Q: What does DFT-r2SCAN give for Fe3AlSi2 (P4/mmm)?
A: The mean atomic volume is 10.5 Å^3/atom.

Q: What does r2SCAN, with independent particles give for Sr2Ir2Ge (Immm)?
A: The Im(ñ) of the film at 193 nm is 1.60, the index of refraction of the film at 193 nm is 1.50 and the thickness needed to block 193 nm light to OD 3 is 68 nm.

Task: estimate the Boltzmann equation in r2SCAN+rVV10, with Hg's mass set to 112.4 result for HgIn2GeAs4 (I-42m) (temperature: 300, grain: 20, mass of: Hg, mass: 112.4) (remark: without scattering by electrons; metallic, and in good metals electrons carry most of the heat; the lattice part leaves out scattering by electrons, so may be too high).
Answer: r2SCAN Boltzmann-transport lattice thermal conductivity κ_lat at 300 K, averaged over x, y and z, with the mass of one element artificially changed 4.35 W m⁻¹ K⁻¹, lattice thermal conductivity along the most conductive direction at 300 K (BTE, r2SCAN, atomic mass of one element changed) 4.49 W m⁻¹ K⁻¹, minimum over directions of the lattice thermal conductivity κ_l at 300 K from r2SCAN Boltzmann transport with mass substitution on one element 4.28 W m⁻¹ K⁻¹, κ_L,max/κ_L,min at 300 K (r²SCAN, BTE, mass of one element modified) 1.05, isotopically pure average lattice thermal conductivity at 300 K (r2SCAN, BTE, one element's mass changed) 4.37 W m⁻¹ K⁻¹ and lattice thermal conductivity along the a axis at 300 K from the Boltzmann transport equation in r2SCAN with the atomic mass of one element changed 4.28 W m⁻¹ K⁻¹

Q: What does r2SCAN+DMFT at 600 K with a fixed double counting, paramagnetic, with an assumed rate for phonons give for Fe10GaB3 (Fm-3m)?
A: The electrical resistivity at 600 K from dynamical mean-field theory is 92 μΩ cm.

Task: estimate the DFT-r2SCAN result for the (110) face of Y2Cu2In (P4/mbm).
Answer: surface energy γ 1.33 J/m²

Q: What does DFT-r2SCAN give for LiMn3O6 (C2/m)?
A: The mean atomic volume is 10.6 Å^3/atom.

Q: What does DFT-r2SCAN give for the (010) face of CaIrSn2 (Cmcm)?
A: The surface energy γ is 0.74 J/m².

Task: estimate the DFT-r2SCAN result for Hf3TiN4 (R-3m).
Answer: modulus of elasticity in shear 175 GPa and Young's modulus 433 GPa

In the lab, SnSe2 (phase not stated) shows a band gap of 1.0 eV (indirect, bulk).
Q: What does DFT-r2SCAN give for SnSe2 (Pa-3)?
A: The calculated bandgap energy is 0.00 eV.

Task: estimate the anisotropic Eliashberg theory in r2SCAN result for Cs3Ag7 (Cmmm).
Answer: anisotropic Migdal–Eliashberg critical temperature T_c (r²SCAN, SOC-corrected where applicable) 0.0 K

Q: What does r2SCAN+rVV10 give for the (11-1) face of La2UTc2 (C2/c)?
A: The work function is 3.01 eV.

Q: What does r2SCAN+D4 give for PtS2 (R-3m)?
A: The modulus of elasticity in shear is 25 GPa and the Young's modulus is 65 GPa.

Task: estimate the Boltzmann equation in r2SCAN, with Si's mass set to 72.6 result for chalcopyrite BeSiAs2 (I-42d) (temperature: 300, mass of: Si, mass: 72.6).
Answer: off-diagonal share of the phonon thermal conductivity at 300 K from r2SCAN Boltzmann transport with one atomic species assigned a different mass 0.29 %, Γ_4ph/Γ_total of heat-carrying phonons at 300 K (r2SCAN, BTE, mass of one element changed) 5.7 %, Λ_50 at 300 K (phonon BTE, r2SCAN, mass of one element changed) 490.4 nm, lattice thermal conductivity along the a axis at 300 K from the Boltzmann transport equation in r2SCAN with the atomic mass of one element changed 59.05 W m⁻¹ K⁻¹, b-direction κ_ph at 300 K from the Peierls–Boltzmann equation at the r²SCAN level, with one element assigned a different atomic mass 59.05 W m⁻¹ K⁻¹ and κ_L along c at 300 K (r2SCAN BTE, mass of one atomic species changed) 57.59 W m⁻¹ K⁻¹

Task: estimate the r2SCAN+rVV10 result for Aurivillius-phase La2Bi2Ti3O12.
Answer: ρ 7.20 g cm⁻³, decomposition energy ΔE_d (compound minus competing phases) -3 meV atom⁻¹ and atomization energy per atom 6.35 eV/atom

Q: What does DFT-r2SCAN give for the (10-10) face of ThRhGa (P-62m)?
A: The surface energy γ is 1.47 J/m².

Experiment gives TbCu3S3 (trigonal, P-3) a band gap of 1.62 eV (conductivity).
Q: What does DFT-HSE06 give for TbCu3S3 (R-3) (remark: 4f levels left out)?
A: The calculated E_g (direct) is 2.47 eV.